Calculated properties

Q: What does r²SCAN give for HfVB4 [Immm]?
A: The imaginary dielectric function ε2 (interband only) at 0.5 eV is 29, the imaginary dielectric function ε2 (interband only) at 0.75 eV is 31, the imaginary dielectric function ε2 (interband only) at 1 eV is 26, the imaginary dielectric function ε2 (interband only) at 1.25 eV is 24, the imaginary dielectric function ε2 (interband only) at 1.5 eV is 23 and the imaginary dielectric function ε2 (interband only) at 2 eV is 18.

Q: What does r²SCAN give for Gd2ThMg [No. 123]?
A: The 5f-projected electron count per Th site in the occupied bands is 0.4 and the DOS-weighted average of E − EF over occupied Th 5f states is -0.64 eV.